Calculated properties

With PBEsol, we obtain for orthorhombic In2NaI3 (space group Immm) (-3% biaxial strain in the (010) plane) an energy relative to the unstrained cell of 11.66 meV/atom and a mean in-plane stress, positive in tension of -1.778 GPa.